Simulation summary

- amorphous InGaZnO4 of low density (5.24 g/cm³), Ga atom (bonded to 5 O; 3.01 Å from the defect) at interstitial H (charge -1; as a hydroxyl; nearest metals In at 2.6 Å, Zn at 2.6 Å, Ga at 3.0 Å, Ga at 3.0 Å and Ga at 3.1 Å): HSE06 on r²SCAN geometries (remark: such values missed their lab check; a learned potential made the glass; metals trap two of the electrons, and in HSE06 such forms are almost never as stable as charge +1) C_Q (e²qQ/h) of ⁷¹Ga 15.0 MHz
- amorphous mixed oxide of indium, gallium and zinc in the atomic proportions 1:3:2, Ga atom (bonded to 4 O; 2.89 Å from the defect) at interstitial H (charge +1; as a hydroxyl; nearest metals Ga at 2.3 Å, Zn at 2.7 Å, In at 2.7 Å, Ga at 2.9 Å and In at 2.9 Å): HSE06 on r²SCAN geometries (remark: such values missed their lab check; a learned potential made the glass) C_Q (e²qQ/h) of ⁷¹Ga 12.7 MHz
- amorphous mixed oxide of indium, gallium and zinc in the atomic proportions 1:1:4, Ga atom (bonded to 4 O; 3.56 Å from the defect) at interstitial H (charge -1; as H on metal; nearest metals Zn at 1.7 Å, In at 2.0 Å, Zn at 2.4 Å, Zn at 3.1 Å and Ga at 3.3 Å): HSE06 on r²SCAN geometries (remark: such values missed their lab check; a learned potential made the glass; usually not the lowest form at this charge) C_Q (e²qQ/h) of ⁷¹Ga 22.4 MHz
- amorphous mixed oxide of indium, gallium and zinc in the atomic proportions 1:3:6, Ga atom (bonded to 4 O; 2.96 Å from the defect) at interstitial H (charge -1; as H on metal; nearest metals Zn at 1.7 Å, Zn at 1.7 Å, Zn at 2.9 Å, Ga at 3.0 Å and Zn at 3.3 Å): r²SCAN (remark: such values missed their lab check; a learned potential made the glass; usually not the lowest form at this charge; includes a lasting rearrangement of the glass) C_Q (e²qQ/h) of ⁷¹Ga -12.7 MHz, η$_Q$ 0.68
- amorphous In-Ga mixed oxide with a molar In-to-Ga ratio of 3:1, Ga atom (bonded to 4 O at 1.79 to 1.89 Å), no defects, quench #3: LAK on r²SCAN geometries (remark: such values missed their lab check; a learned potential made the glass) C_Q (e²qQ/h) of ⁷¹Ga 19.6 MHz
- amorphous mixed oxide of indium, gallium and zinc in the atomic proportions 2:1:3, Ga atom (with a share of the trapped electrons; neighbours O at 1.86, 1.90 and 1.98 Å; nearest metal In at 2.62 Å; 3.84 Å from the defect) at interstitial H (charge -1; as a hydroxyl; nearest metals Zn at 2.4 Å, Zn at 2.5 Å, In at 2.6 Å, In at 2.6 Å and In at 2.7 Å): r²SCAN (remark: such values missed their lab check; a learned potential made the glass; metals trap two of the electrons, and in HSE06 such forms are almost never as stable as charge +1; includes a lasting rearrangement of the glass) C_Q (e²qQ/h) of ⁷¹Ga 26.8 MHz, η$_Q$ 0.20
- amorphous Ga-Zn mixed oxide with a molar Ga-to-Zn ratio of 5:1, Ga atom (bonded to 5 O; 3.48 Å from the defect) at an O vacancy (charge +2; the missing O was bonded to 2 Ga and 1 Zn; nearest metals Ga at 2.0 Å, Zn at 2.4 Å, Ga at 2.9 Å, Ga at 3.0 Å and Ga at 3.1 Å): r²SCAN (remark: such values missed their lab check; a learned potential made the glass; includes a lasting rearrangement of the glass) C_Q (e²qQ/h) of ⁷¹Ga -8.5 MHz, η$_Q$ 0.65
- amorphous mixed oxide of indium, gallium and zinc in the atomic proportions 1:1:2, Ga atom (bonded to 4 O at 1.82 to 1.91 Å) (the lower in coupling of 2 such), no defects, quench #1: LAK on r²SCAN geometries (remark: such values missed their lab check; a learned potential made the glass) C_Q (e²qQ/h) of ⁷¹Ga -15.8 MHz
- amorphous mixed oxide of indium, gallium and zinc in the atomic proportions 3:2:1, Ga atom (bonded to 5 O; 2.93 Å from the defect) at interstitial H (charge -1; as a hydroxyl; nearest metals Zn at 2.6 Å, Ga at 2.6 Å, In at 2.8 Å, Ga at 2.9 Å and Zn at 3.3 Å): r²SCAN (remark: such values missed their lab check; a learned potential made the glass; metals trap two of the electrons, and in HSE06 such forms are almost never as stable as charge +1; includes a lasting rearrangement of the glass) C_Q (e²qQ/h) of ⁷¹Ga 24.2 MHz, η$_Q$ 0.83
- amorphous Ga$_2$O$_3$, Ga atom (bonded to 5 O; 3.50 Å from the defect) at interstitial H (charge +1; as a hydroxyl; nearest metals Ga at 2.5 Å, Ga at 2.7 Å, Ga at 2.8 Å, Ga at 2.8 Å and Ga at 2.8 Å): LAK on r²SCAN geometries (remark: such values missed their lab check; a learned potential made the glass) C_Q (e²qQ/h) of ⁷¹Ga 15.9 MHz
- amorphous Ga-Zn oxide (Ga:Zn = 1:5), Ga atom (bonded to 4 O at 1.79 to 1.95 Å), defect-free, quenched sample 2: r²SCAN with semicore states (remark: such values missed their lab check; a learned potential made the glass) C_Q (e²qQ/h) of ⁷¹Ga 31.8 MHz
- amorphous In-Ga-Zn oxide (In:Ga:Zn = 1:2:1), Ga atom (bonded to 4 O; 3.78 Å from the defect) at interstitial H (charge +1; as a hydroxyl; nearest metals Ga at 2.3 Å, Zn at 2.4 Å, Ga at 2.5 Å, Zn at 2.7 Å and Ga at 2.9 Å): r²SCAN (remark: such values missed their lab check; a learned potential made the glass) C_Q (e²qQ/h) of ⁷¹Ga 17.7 MHz, η$_Q$ 0.53
- amorphous In-Ga mixed oxide with a molar In-to-Ga ratio of 1:1, Ga atom (bonded to 6 O at 1.88 to 2.16 Å), no defects, quench #1: LAK on r²SCAN geometries (remark: such values missed their lab check; a learned potential made the glass) C_Q (e²qQ/h) of ⁷¹Ga -21.5 MHz
- amorphous In-Ga-Zn oxide (In:Ga:Zn = 2:2:1), Ga atom (bonded to 5 O at 1.88 to 1.98 Å), defect-free, quenched sample 3: r²SCAN with semicore states (remark: such values missed their lab check; a learned potential made the glass) C_Q (e²qQ/h) of ⁷¹Ga -8.7 MHz
- amorphous Ga-Zn mixed oxide with a molar Ga-to-Zn ratio of 2:1, Ga atom (bonded to 4 O at 1.83 to 1.91 Å) (the lower in coupling of 2 such), no defects, quench #2: HSE06 on r²SCAN geometries (remark: such values missed their lab check; a learned potential made the glass) C_Q (e²qQ/h) of ⁷¹Ga -22.0 MHz
- amorphous Ga-Zn oxide (Ga:Zn = 1:1), Ga atom (bonded to 4 O at 1.80 to 1.91 Å), defect-free, quenched sample 2: r²SCAN with semicore states (remark: such values missed their lab check; a learned potential made the glass) C_Q (e²qQ/h) of ⁷¹Ga -23.5 MHz
- amorphous mixed oxide of indium, gallium and zinc in the atomic proportions 3:1:2, Ga atom (bonded to 4 O; 3.70 Å from the defect) at an O vacancy holding one H (charge +1; as H on metal; the missing O was bonded to 3 In and 1 Zn; nearest metals Zn at 1.8 Å, In at 2.1 Å, In at 2.5 Å, In at 2.6 Å and Zn at 3.6 Å): HSE06 on r²SCAN geometries (remark: such values missed their lab check; a learned potential made the glass) C_Q (e²qQ/h) of ⁷¹Ga 12.7 MHz
- amorphous In-Ga mixed oxide with a molar In-to-Ga ratio of 1:5, Ga atom (bonded to 5 O at 1.81 to 2.22 Å), no defects, quench #2: r²SCAN (remark: such values missed their lab check; a learned potential made the glass) C_Q (e²qQ/h) of ⁷¹Ga 25.6 MHz, η$_Q$ 0.52
- amorphous mixed oxide of indium, gallium and zinc in the atomic proportions 2:1:1, Ga atom (bonded to 4 O; to 5 O without the defect; 2.44 Å from the defect) at an O vacancy (charge 0; the missing O was bonded to 2 In, 1 Ga and 1 Zn; nearest metals Zn at 1.4 Å, In at 2.3 Å, In at 2.4 Å, Ga at 2.4 Å and Zn at 3.5 Å): HSE06 on r²SCAN geometries (remark: such values missed their lab check; a learned potential made the glass; it may ionize in a larger cell) C_Q (e²qQ/h) of ⁷¹Ga 22.3 MHz